Simulation summary

scattering in proportion to the density of states in r2SCAN with spin-orbit coupling run on 1T-HfS2 (space group P-3m1) finished: Seebeck coefficient with 10²¹ electrons per cm³ at 600 K, with scattering in proportion to the density of states = -104 μV/K, Seebeck coefficient with 10²¹ holes per cm³ at 600 K, with scattering in proportion to the density of states = 51 μV/K